Calculated properties

[DFT-r2SCAN] Ho₃Ir₃Ga₈ [Immm, No. 71]: compression modulus = 113 GPa
[DFT-r2SCAN] Zr₁₀RhSnSb₄ [I422, No. 97]: Zr-4d N(E_F) per eV per Zr atom = 0.91, Rh-4d N(E_F) per eV per Rh atom = 0.79, Sn-5s N(E_F) per eV per Sn atom = 0.014, Sn-5p N(E_F) per eV per Sn atom = 0.16, Sb-5s N(E_F) per eV per Sb atom = 0.010, Sb-5p N(E_F) per eV per Sb atom = 0.078
[DFT-r2SCAN] Ca₂Au₄SnGe₃ [P4̄m2, No. 115]: atomic volume = 21.4 Å3/atom
[DFT-r2SCAN] NbZn16 [Cmcm]: DOS at the Fermi level = 0.21 per eV per atom